Compound & Symmetry & Theory & Heat of formation [eV atom⁻¹] \\
\hline
BeMg3Se4 & I-42m & MACE-MPA-0 (machine-learned potential) & -1.11 \\